Crystal; Space group; Case; Functional; Remark; Energy of substitution [eV]
Y3Pd2Ga; P4/mmm; Ti substituting for Y (8-fold site), 1 in 12; hybrid DFT (HSE06); doubtful: it includes the strain energy of another functional's geometry; 1.5
cubic perovskite BaNbO3; Pm-3m; W substituting for Nb, 1 in 7; hybrid DFT (HSE06); -; 2.8
Sn3Ge8Si; Cm; C_Ge (site 8 of 8), 1 in 24; DFT (r2SCAN); doubtful; 2.9
Al8P7As; Amm2; Pb_Al (site 6 of 6), 1 in 16; DFT (PBEsol); -; 2.3
BaIn4Ga3; P4/mmm; Rb_Ba, 1 in 4; r²SCAN+SOC; -; 1.3
Ge2Si2C; Imm2; B substituting for Si (site 1 of 4), 1 in 20; PET-OMAD-S (machine-learned potential); -; -0.4
Ni7GaAs2; I4/mmm; Al substituting for As, 1 in 10; hybrid DFT (HSE06); -; 0.4
pyrite-type RuO2; -; Hf_Ru, 1 in 8; r²SCAN+SOC; -; -6.1
akimotoite (MgSiO3); -; Cd_Si, 1 in 8; hybrid DFT (HSE06); -; 10.6
FeRh6Pt; P4/mmm; Os_Fe, 1 in 4; MACE-MPA-0 (machine-learned potential); -; 0.1
ZrCo6Ge6; Immm; As_Ge (site 3 of 3), 1 in 12; hybrid DFT (HSE06); doubtful: it includes the strain energy of another functional's geometry; -0.1
TbNiBC; P4/nmm; Pd_Ni, 1 in 8; DFT (PBEsol); -; 0.1